ordered Hf0.25Zr0.75N in Imm2, Va_Hf (q = 0) defect, 32-atom cell
functional: PBEsol
density of electronic states g(E) within roughly 0.4 eV on either side of the Fermi level: 0.270 states/eV per atom